{"formula": "ScHfB4", "sg": "P6/mmm, no. 191", "case": "spin-orbit: if heavy", "xc": "the Boltzmann equation for a metal (r2SCAN, scaled by Ziman's formula, with PBEsol's spin-orbit correction)", "phonon-limited resistivity at 77 K by Ziman's formula in r2SCAN, with any correction for spin-orbit coupling [μΩ cm]": 0.35}
{"formula": "Lu3CdO", "sg": "Pm-3m, no. 221", "case": "spin-orbit: if heavy", "xc": "the Boltzmann equation for a metal (r2SCAN, scaled by Ziman's formula, with PBEsol's spin-orbit correction)", "phonon-limited resistivity at 77 K by Ziman's formula in r2SCAN, with any correction for spin-orbit coupling [μΩ cm]": 4.66}
{"formula": "Pt2MoO4", "sg": "R-3m, no. 166", "case": "spin-orbit: if heavy", "xc": "the Boltzmann equation for a metal (r2SCAN, scaled by Ziman's formula, with PBEsol's spin-orbit correction)", "phonon-limited resistivity at 77 K by Ziman's formula in r2SCAN, with any correction for spin-orbit coupling [μΩ cm]": 1.85}
{"formula": "Hf4InGaC2", "sg": "P-6m2, no. 187", "case": "spin-orbit: if heavy", "xc": "the Boltzmann equation for a metal (r2SCAN, scaled by Ziman's formula, with PBEsol's spin-orbit correction)", "phonon-limited resistivity at 77 K by Ziman's formula in r2SCAN, with any correction for spin-orbit coupling [μΩ cm]": 2.71}
{"formula": "MoRe2B", "sg": "Cmcm, no. 63", "case": "spin-orbit: if heavy", "xc": "the Boltzmann equation for a metal (r2SCAN, scaled by Ziman's formula, with PBEsol's spin-orbit correction)", "phonon-limited resistivity at 77 K by Ziman's formula in r2SCAN, with any correction for spin-orbit coupling [μΩ cm]": 5.39}
{"formula": "Y3BiSb2", "sg": "Immm", "case": "spin-orbit: if heavy", "xc": "the Boltzmann equation for a metal (r2SCAN, scaled by Ziman's formula, with PBEsol's spin-orbit correction)", "phonon-limited resistivity at 77 K by Ziman's formula in r2SCAN, with any correction for spin-orbit coupling [μΩ cm]": 4.95}
{"formula": "Hf3ZrB6", "sg": "Amm2, no. 38", "case": "spin-orbit: if heavy", "xc": "the Boltzmann equation for a metal (r2SCAN, scaled by Ziman's formula, with PBEsol's spin-orbit correction)", "phonon-limited resistivity at 77 K by Ziman's formula in r2SCAN, with any correction for spin-orbit coupling [μΩ cm]": 1.44}
{"formula": "TaMo", "sg": "Imma, no. 74", "xc": "the Boltzmann equation for a metal (r2SCAN, scaled by Ziman's formula, with PBEsol's spin-orbit correction)", "phonon-limited resistivity at 77 K by Ziman's formula in r2SCAN, with any correction for spin-orbit coupling [μΩ cm]": 0.99}